How well do first-principles methods describe hexagonal BiPO4 (P3121)?

Lattice constant a: lab: 6.97 Å (hexagonal) | calculated: r2SCAN 7.003 Å